Calculated properties

A (101) thin film of Sr2Ag2In (approximately 9 Å thick, indexed in the unit cell of the ordered structure) was studied in HSE06, where its calculated VBM–CBM gap equals 0.00 eV. A neutral gallium vacancy defect (site 1 of 4) in Ga2Al2As3Sb (space group Cm) (supercell of 48 atoms) was studied in LDA (remark: doubtful: the moment doesn't fit the electron count, so bands are partly filled on this k-mesh), where its total spin magnetic moment of the cell equals 0.593 μB and its largest local spin magnetic moment μ_spin equals 0.071 μB. Within PBEsol+SOC, Mg15PTe16 (space group R3m) is found to have a largest local spin magnetic moment μ_spin of 0.266 μB and a highest atom-resolved orbital moment mL in absolute value of 0.001 μB. Within r2SCAN, a (010)-oriented surface of InGaAlP3 (space group Cc) (17.8 Å thick film) is found to have a surface formation energy of 0.92 J m⁻². Within BEEF-vdW, a (110)-oriented surface of CrGeO4 (space group I41md) (4.4 Å thick film) (remark: doubtful: it includes the strain energy of another functional's geometry) is found to have a surface formation energy of 0.93 J m⁻². Within vdW-DF2, RuPb8 (space group P-62m) is found to have an average volume per atom of 33.2 Å3/atom. The (100) surface of In2Al3P2As3 (space group C2) (4.5 Å film) was studied in TM (remark: doubtful: it includes the strain energy of another functional's geometry), where its surface formation energy equals 1.16 J m⁻². Fr3Cu3Sb2 (space group R-3m) was studied in HSE06, where its density equals 6.106 g/cm^3, its average nearest-neighbor distance ⟨dNN⟩ equals 3.087 Å, its unit-cell parameter a equals 6.808 Å, its c equals 22.42 Å and its mean Cu–neighbor distance (2 nearest neighbors) equals 2.525 Å. Within r2SCAN0, barium replacing cesium in CsKPdH4 (space group I-4m2) (1 of 4 replaced) (remark: doubtful) is found to have a total spin magnetic moment of the cell of 0.250 μB and a largest local spin magnetic moment μ_spin of 0.015 μB. Within r2SCAN+D4, LaCu4Ga6 (space group P-6m2) is found to have an average DOS within approximately ±0.4 eV of the Fermi level of 0.300 states/eV per atom. Within TPSS, Sb2Si2O7 (space group C2/m) is found to have a heat of formation of -2.09 eV/atom. Zr4Mn (space group I4/m) was studied in PBEsol, where its average DOS within approximately ±0.2 eV of the Fermi level equals 1.084 states/eV per atom, its G_Hill equals 32.14 GPa, its Young's modulus (Voigt–Reuss–Hill average) equals 87.70 GPa, its elastic tensor component C11 equals 160.2 GPa, its elastic tensor component C12 equals 84.28 GPa and its elastic tensor component C13 equals 68.99 GPa. The (001) surface of AuCuIn (space group I4/mmm) (13.6 Å film) was studied in PBEsol, where its calculated VBM–CBM gap equals 0.00 eV. A (11-20)-oriented surface of In4P3As (space group R3m) (4.2 Å thick film) was studied in PBEsol+D3(BJ) (remark: doubtful: it includes the strain energy of another functional's geometry), where its surface formation energy equals 0.76 J m⁻². Neutral calcium on the tin site in Ca3Sn (space group P63/mmc) (Sn-rich limit, 24-atom supercell) was studied in PET-OMat-S (machine-learned potential), where its E_f equals 3.86 eV. A (11-20)-oriented surface of Zr2W2C3 (space group R-3m) (4.7 Å thick film) was studied in HSE06 (remark: doubtful: it includes the strain energy of another functional's geometry), where its surface formation energy equals 3.29 J m⁻². Within PET-OMat-S (machine-learned potential), a (110)-oriented surface of CuZnBi (space group F-43m) (6.6 Å thick film) is found to have a surface formation energy of 0.45 J m⁻². Within HSE06, titanium replacing tantalum (site 2 of 2) in ZrTa4C5 (space group I4/mmm) (1 of 20 replaced) (remark: doubtful: it includes the strain energy of another functional's geometry) is found to have a substitution energy of -0.84 eV. A neutral vanadium vacancy defect (site 2 of 3) in V3Rh5 (space group Amm2) (supercell of 32 atoms) was studied in HSE06, where its spin polarization P close to the Fermi level equals 14.74 % and its largest local spin magnetic moment μ_spin equals 2.078 μB. Within SevenNet-0 (machine-learned potential), the (110) surface of MgYAuAg (space group F-43m) (4.9 Å film) is found to have a surface formation energy of 0.80 J m⁻². Within BLYP, the (001) surface of Cs3H2F (space group Immm) (13.0 Å film) is found to have a surface formation energy of 0.20 J m⁻². BaAg2 (space group P6/mmm) was studied in PBEsol, where its calculated VBM–CBM gap equals 0.00 eV. Within N12-SX, a (11-20)-oriented surface of RaCd2P2 (space group P-3m1) (4.4 Å thick film) is found to have an IP of 3.93 eV. A (100)-oriented surface of Pt5Zn2Al (space group Pbam) (13.5 Å thick film) was studied in r2SCAN+SOC, where its average DOS within approximately ±0.2 eV of the Fermi level equals 0.450 states/eV per atom.